First-principles data

## AlH3(N(CH3)3) adsorbed on Al-terminated RuAl(100) precovered with 3.1 (Cp) per nm², cell cross-section 1.61 nm^2
rev-vdW-DF2 results
remark: this method missed its lab check on clean surfaces; the clean surface's cell may differ in width
adsorption energy penalty vs. the clean surface (positive = weaker binding): 0.90 eV

## the reaction CH3OH* → CH3* + OH* on Ru(0001) precovered with 5.9 CO per nm², 1.02 nm² cell
r²SCAN+rVV10//rev-vdW-DF2 results
remark: not checked against measurements
reaction energy E_rxn, non-interacting separate adsorbates: -0.90 eV

## transition state for cleaving the Hf-O bond of the Hf(OH)3-OHf(OH)3 cluster model of HfO2 with water in aqueous solution, 2 further explicit waters, in pure water, hydrolysis; at this point: Hf-O breaks
B3LYP-D4/C-PCM results
Hf–O distance to the leaving group: 3.234 Å
imaginary frequency magnitude: 95 cm^-1

## baddeleyite (O2Zr), Rh-for-Zr substitution, charge 0, spin 1/2, about C1 symmetry, nucleus: O with 1 Rh at 2.08 Å and 3 Zr at 2.18 to 2.30 Å, 2.08 Å from the atom with the most spin
HSE06 results
isotropic ¹⁷O hyperfine constant A_iso: -6.52 MHz
axial component of the ¹⁷O hyperfine tensor, (A∥ − A_iso)/2: -6.90 MHz
¹⁷O CQ: -3.69 MHz
asymmetry of the EFG tensor: 0.39
N↑ − N↓ in the atom's Voronoi cell: 0.035 electrons
s-orbital spin population in the atom's PAW sphere: 0.001 electrons

## In atom inserted into amorphous La2O3, q = +1, midgap Fermi level, mean over the most stable site in each supercell
DD-PBE0 on r²SCAN geometries results
remark: not checked against measurements; a learned potential made the glass; the glass settled further in some cells; this method may prefer other sites
incorporation energy relative to an isolated In atom: -2.69 eV

## zircon (O4SiZr), N-for-O substitution next to a vacancy on the O sublattice, charge -1, atom: O with 1 Si at 1.64 Å and 2 Zr at 2.10 to 2.31 Å, 2.5 Å from the defect
r²SCAN ΔSCF results
remark: such values missed their lab check
O 1s core-electron binding energy shift (ΔCEBE) relative to the pristine lattice: -0.61 eV
initial-state term of ΔEB(O 1s) (defective minus perfect crystal): -0.47 eV
core-hole screening component of the oxygen 1s XPS chemical shift vs. the defect-free crystal: -0.14 eV

## Fe atom inserted into amorphous InGaZnO4, q = +3, midgap Fermi level, mean over the most stable site in each supercell
r²SCAN+rVV10 on r²SCAN geometries results
remark: not checked against measurements; a learned potential made the glass
solution energy referenced to bulk Fe: -2.74 eV
incorporation energy relative to an isolated Fe atom: -7.63 eV

## α-cristobalite SiO2(101) with 4.9 single silanols per nm², etch step (*CH2)2(*O)SiF + HF(g) + H2O(g) → (*CH2)2SiF2 + *OH + H2O(g) (HF breaking the Si-O back bond, with H2O as the proton's relay; CH2 in place of two of the site's O neighbours), 1.63 nm² cell
HSE06-D3(BJ)//r²SCAN+rVV10 with a CCSD(T) cluster correction results
remark: not checked against measurements; a better way to the gas may need less
desorption energy of the gas-phase product: 0.61 eV

## near-interface V_O–H defect in the o-Hf0.5Zr0.5O2(100)/a-SiO2 stack, offset 1.8 Å from interface no. 1 toward the interior of the orthorhombic Hf0.5Zr0.5O2
TASK results
remark: one site in one model; the passivant doesn't stay bonded at the defect; a nearby site is lower; a lower state of another sort isn't counted; includes a wider rearrangement of the stack; its depth differs with its charge; the same calculation in HSE06 missed its lab check
CTL (+3/+1) relative to the o-Hf0.5Zr0.5O2 VBM: 2.77 eV

## wurtzite AlN [P63mc], Hf on Al's site next to interstitial H, in its lowest form at each charge
HSE06 results
remark: not checked against measurements
(−/0) CTL above the VBM: 5.43 eV
pressure coefficient of the (0/-1) transition level relative to the valence band maximum: 14 meV/GPa
pressure coefficient of the energy separation from the (0/-1) level up to the CBM: 29 meV/GPa

## tin-doped BP (F-43m) with a dopant concentration of 6.7×10²⁰ atoms/cm³ (1.56% of the boron replaced), periodic dopants in charge state q = 0, undoped lattice parameters from r2SCAN, w/o SOC
LAK on r²SCAN geometries results
remark: the same calculation in HSE06 missed its lab check
computed Δ(EC − EV) on doping for the host-like band edges: -0.085 eV

## clean rutile SnO2(110) surface, C atom (in C3H9Si; bonded to 3 H and Si; C-Si 1.85 Å; one of 2 alike) of reacted SiMe3Cl (split into C3H9Si (on O) and Cl (on Sn)), at a coverage of 0.78/nm²
HSE06 ΔSCF on r²SCAN+rVV10 geometries results
remark: its lab check passed, but had no case like this; other products may be lower
binding energy Eb of the carbon 1s level with respect to the vacuum level of the surface without adsorbates (calibrated to one measured line): 289.56 eV

## bare rutile GeO2(110), ordered monolayer of the sulfonic acid C18H38O3S (R-SO3H → RSO3* + H*, R = octadecyl, H* on a surface anion), 2.8 molecules per nm², 1 per cell
rev-vdW-DF2 results
remark: sensitive to the slab's thickness
no. of gauche bonds in tails: 0 per cell
⟨N_bonds⟩ (molecule–surface): 2 per molecule
average adsorbate–substrate bond length d(O–Ge): 2.02 Å

## [TeO2(C6H4O2)(OH)2]²⁻(aq), octahedral, singlet, ligand bound by 2 phenolic O; ligand, in any protonation state: catecholate
ωB97M-V/SMD//B3LYP-D4 with 12 explicit outer waters results
net intrinsic atomic orbital charge of the outer-sphere water molecules: -0.52 e

## c-In2O3, C-for-O substitution next to a Ga-for-In substitution, charge +3, spin 1/2, on the In site with 6 O at a mean 2.19 Å, about C1 symmetry, nucleus: In with 5 O at 2.09 to 2.20 Å, with the most spin
r²SCAN on HSE06 geometries results
remark: probably depends on the cell's size; the isotropic part lacks core polarization
indium-115 isotropic HFC constant: 715 MHz
¹¹⁵In dipolar hyperfine coupling T (A∥ = A_iso + 2T): 10.1 MHz

## a bilayer of PtSSe (Se-Pt-S from the bottom) on GaS in AbbA BcA stacking, sites lettered from the bottom, anions in capitals, strained to a common lattice
optB86b-vdW results
remark: not checked against measurements
E_VBM − E_vac (top side): -6.502 eV
conduction band minimum relative to the top vacuum level: -4.966 eV

## clean h-La2O3(0001) surface, ordered monolayer of the sulfonic acid C6H6O3S (R-SO3H → RSO3* + H*, R = phenyl, H* on a surface anion), coverage 2.99 molecules nm⁻², 2 per surface cell
BEEF-vdW on rev-vdW-DF2 geometries results
remark: not checked against measurements; includes a rearrangement of the surface
average reaction energy per adsorbate (uncoated surface and gas as reference, negative = favourable): -2.48 eV

## wurtzite Zn0.67Mg0.33O doped with 4.17% Be on the cation sites, no applied stress, one SQS realization with cell contents Zn30Mg16Be2O48
PBEsol results
remark: not checked against measurements
lattice parameter a: 3.221 Å
unit-cell parameter c: 5.143 Å

## wurtzite GaN, B-for-Ga substitution next to a Sc-for-Ga substitution, charge +1, spin 1/2, about Cs symmetry, nucleus: Ga with 4 N at 1.92 to 1.94 Å, 1.94 Å from the atom with the most spin, mean of 2 alike
r²SCAN on HSE06 geometries results
remark: the isotropic part lacks core polarization; in a test radical the isotropic part was over 25% off the all-electron value
A_iso(⁶⁹Ga): -106 MHz
axial hyperfine coupling constant b of ⁶⁹Ga (with A∥ = a + 2b): -0.90 MHz

## amorphous gallium zinc oxide with an atomic Ga:Zn ratio of 1:2, O atom (bonded to 2 Ga and 1 Zn; 3.96 Å from the defect) at interstitial H (charge -1; as a hydroxyl; nearest metals Ga at 2.4 Å, Ga at 2.5 Å, Zn at 2.8 Å, Ga at 2.8 Å and Zn at 3.3 Å)
r²SCAN results
remark: such values missed their lab check; a learned potential made the glass; it may ionize in a larger cell; metals trap two of the electrons, and in HSE06 such forms are almost never as stable as charge +1; includes a lasting rearrangement of the glass
¹⁷O quadrupole coupling constant (C_Q): 5.22 MHz
asymmetry ηQ of the quadrupole coupling tensor: 0.54

## bilayer van der Waals heterostructure of MgCl2 on PtS2 in the antiparallel AbC AcB configuration, site order bottom to top, uppercase = anion, coherently strained layers
optB86b-vdW results
remark: not checked against measurements
interlayer spacing d (between the facing atomic planes): 3.054 Å
out-of-plane potential difference (top minus bottom, in vacuum): 209.1 mV
in-plane rigid-layer mode frequency: 19.7 cm^-1
interlayer breathing frequency ωLB in the rigid-layer model: 36.0 cm^-1

## the reaction RhCl(PF3)2* → RhCl(PF3)* + PF3* on Rh(211) precovered with 5.6 Cl per nm², 1.78 nm² cell
harmonic transition-state theory on rev-vdW-DF2 results
remark: this method missed its lab check on clean surfaces' barriers; a bond is so stretched that an adsorbate may be little more than its pieces; an adsorbed state may be short-lived; it may split as it lands; may be too fast, as any rise to the separated fragments isn't counted
200 °C forward rate constant, log10(k/s⁻¹): 11.6
300 °C forward rate constant, log10(k/s⁻¹): 11.7
400 °C forward rate constant, log10(k/s⁻¹): 11.7

## the transition state of the gas-phase ligand exchange WO2Cl2 + SiH(CH3)3 → WH(O)2Cl + SiCl(CH3)3, singlet path
ωB97X-D3(BJ) results
forming Si–Cl bond length: 2.49 Å
Mayer bond order between the bond-forming Si and Cl atoms: 0.49

## Si2Cl6/GaAs(110) adsorption system with a bare substrate, coverage 0.74 per nm², reacted: split into Si2Cl5 (on As) and Cl (on Ga), 1 Si-Cl bond opened
r²SCAN+rVV10 results
remark: this method missed its lab check; other products may be lower
reactive adsorption energy relative to the gas-phase molecule (negative = exothermic): -1.43 eV

## gaseous BCl2(hfac), name: dichloro(hexafluoroacetylacetonato)borane
G0W0@ωB97X-D3(BJ)//ωB97X-D3(BJ) results
remark: not checked against measurements
binding energy of the occupied level numbered 18 from the HOMO, degenerate sets counted once: 20.2 eV
binding energy of the occupied level numbered 19 from the HOMO, degenerate sets counted once: 21.2 eV
binding energy of the occupied level numbered 20 from the HOMO, degenerate sets counted once: 21.3 eV
binding energy of the occupied level numbered 21 from the HOMO, degenerate sets counted once: 21.5 eV
binding energy of the occupied level numbered 22 from the HOMO, degenerate sets counted once: 22.6 eV
binding energy of the occupied level numbered 23 from the HOMO, degenerate sets counted once: 23.3 eV

## isolated In atom adsorbed at the B-type ledge of Pd(111) (triangular microfacet geometry)
transition-state theory on PBEsol results
remark: the same calculation in r2SCAN+rVV10 missed its lab check on barriers; the program warned about an electronic state; the prefactor is assumed, and may be tenfold off
step-edge exchange rate per path for adatom descent at 25 °C: 1.5e+06 s⁻¹
step-edge exchange rate per path for adatom descent at 100 °C: 2.3e+07 s⁻¹
step-edge exchange rate per path for adatom descent at 250 °C: 5.4e+08 s⁻¹
step-edge exchange rate per path for adatom descent at 400 °C: 3.1e+09 s⁻¹

## Ti at the coincidence interface of Ir(111) with two sheets of graphene, substituting on the most open Ir site, one solute atom per 0.83 nm², matched at 13:16 surface cells, rotated by 13.9°, graphene strained by -0.5% and -0.5%
r²SCAN+rVV10 results
remark: not checked against measurements; an idealized interface, with no sites tried inside the graphene
segregation energy relative to a substitutional site in bulk Ir (negative = favorable segregation): 0.25 eV

## Zn impurity at the fcc Cu Σ9 (114)[1-10] symmetric tilt GB, replacing Cu, 0.92 solute atoms per nm²
r²SCAN results
remark: a lower structure may exist
minimum Zn–Cu separation: 2.54 Å
Bader charge on the zinc solute: 0.28 e
additional expansion perpendicular to the boundary plane vs. the clean boundary: 0.01 Å

## bare θ-TaN(0001), ending in Ta, ordered monolayer of the carboxylic acid C7H6O2 (R-COOH → RCOO* + ½ H2, R = phenyl), coverage 4.48 molecules nm⁻², 2 per surface cell
optB88-vdW on rev-vdW-DF2 geometries results
remark: not checked against measurements; noisy by about 0.05 eV
bare-substrate work function: 5.26 eV

## a free-standing (011) film of 8 cation layers cut from non-polar orthorhombic (Pbcn) HfO2, indexed on a 4.9 × 5.7 × 5.2 Å cell, with 3 H2O taken up on each face per 38 Å² cell
r²SCAN on r²SCAN+rVV10 geometries results
remark: not checked against measurements; sensitive to the arrangement of H
vacuum-level difference ΔE_vac between the two sides (absolute value): 0.01 eV

## beta-Ga2O3 [C2/m], Re on Ga's site, charge +1, spin 3/2, on the Ga site with 6 O at a mean 2.00 Å, about Cs symmetry, nucleus: Ga with 4 O at 1.82 to 1.89 Å, 3.37 Å from the atom with the most spin
DD-PBE0 on HSE06 geometries results
remark: the isotropic part lacks core polarization
A_iso(⁶⁹Ga): 16.1 MHz
axial hyperfine coupling constant b of ⁶⁹Ga (with A∥ = a + 2b): 1.09 MHz

## P-on-Si substitution near the interface of a nitrided SiO2 layer on 4H-SiC(11-20), 2.2 Å into the 4H-SiC from interface 1
HSE06 results
remark: one site in one model; shallow levels aren't counted
stable charge state q for all Fermi levels in the 4H-SiC gap: 1 e